Computed values

Calculations on the barium platinum oxide BaPtO3 [No. 221] with r2SCAN yield a density of 9.38 g/cm³, a cohesive energy of 4.77 eV/atom and a states at Fermi level of 0.582 per eV per atom.